[r2SCAN meta-GGA] Cd₄Ba₄SiGe₃ [I4mm]: energy of formation = -0.51 eV per atom
[MACE-MPA-0 (machine-learned potential)] Al₃Ni₆TiTa₂ [Immm]: energy of formation = -0.50 eV per atom
[r2SCAN meta-GGA] Ti6Ru2Zn3Cd [I4mm]: energy of formation = -0.36 eV per atom
[vdW-DF3-opt2] In2Al5P3Bi4 [R3m] (remark: doubtful: it includes the strain energy of another functional's geometry): energy of formation = -0.06 eV per atom
[DFT (PBEsol)] Al3GaPSb3 [Amm2]: energy of formation = -0.15 eV per atom
[DFT (PBEsol)] Ni5PdSn2 [I4/mmm]: energy of formation = -0.26 eV per atom
[r2SCAN+SOC] Sn4SSe3 [Pmmm]: energy of formation = -0.39 eV per atom
[SCAN] In₄N₃Sb [Pmm2] (remark: doubtful: it includes the strain energy of another functional's geometry): energy of formation = 0.10 eV per atom
[r2SCAN+D3(BJ)-ATM] NbSc₂LiO₆ [R3] (remark: doubtful: it includes the strain energy of another functional's geometry): energy of formation = -3.32 eV per atom
[DFT (PBEsol)] SrBa₄O₅ [I4/m]: energy of formation = -2.63 eV per atom
[r2SCAN meta-GGA] AuYBa₂O₆ [Fm3̄m]: energy of formation = -2.33 eV per atom
[PET-MAD-S 1.6 (machine-learned potential)] GaGe₅ [P3̄m1] (remark: doubtful: it relaxed to a cell whose proportions differ from the given one's by over 8%): energy of formation = 0.51 eV per atom
[HSE06 hybrid DFT] AgAlTe2 [I-42d]: energy of formation = -0.50 eV per atom
[rev-vdW-DF2] InHg₂AgSe₄ [I4̄2m]: energy of formation = -0.26 eV per atom
[SevenNet-0 (machine-learned potential)] HgMg₃S₃Te [Pmm2]: energy of formation = -1.00 eV per atom
[MACE-MPA-0+D3(BJ) (machine-learned potential)] Sr2HgO2Cl2 [C2/m] (remark: doubtful: it relaxed to a cell whose proportions differ from the given one's by over 8%): energy of formation = -2.28 eV per atom
[PET-OMAD-S (machine-learned potential)] Sr₄BrCl₇ [P4̄3m]: energy of formation = -2.51 eV per atom
[HSE06 hybrid DFT] Cu3Ir4Sn2 [P-3m1]: energy of formation = -0.03 eV per atom
[PBEsol+D3(BJ)] In₃ZnBa₂ [Cm] (remark: doubtful: it includes the strain energy of another functional's geometry): energy of formation = -0.43 eV per atom
[DFT-LDA] LiKF₂ [R3̄m]: energy of formation = -2.97 eV per atom
[r2SCAN meta-GGA] Mn2RuAl3 [P4/mmm] (remark: doubtful): energy of formation = -0.47 eV per atom
[r2SCAN+SOC] AuCaGe [P6₃/mmc]: energy of formation = -0.73 eV per atom
[OFR2] Ta₂CN [P3̄m1]: energy of formation = -0.72 eV per atom
[r2SCAN meta-GGA] AlRu₃Ta₄ [P4/mmm]: energy of formation = -0.29 eV per atom
[HSE06 hybrid DFT] Rh₃W [P6₃/mmc]: energy of formation = -0.35 eV per atom
[HSE06 hybrid DFT] In₂Mg₂ScBa [P3̄m1]: energy of formation = -0.35 eV per atom
[HSE06 hybrid DFT] CaLaPdCu [Amm2]: energy of formation = -0.53 eV per atom
[r2SCAN meta-GGA] Mg₄CdS₂Te₃ [Cm]: energy of formation = -1.14 eV per atom
[r2SCAN+rVV10] RuNa₂Cl₆ [R3̄]: energy of formation = -1.38 eV per atom
[AM05] ScCaGe₂ [Amm2]: energy of formation = -0.69 eV per atom
[r2SCAN+D3(BJ)] Li₂CsSb [R3̄m] (remark: doubtful: it includes the strain energy of another functional's geometry): energy of formation = -0.71 eV per atom
[GAM] WSr₂O₅ [C2/c] (remark: doubtful): energy of formation = -2.28 eV per atom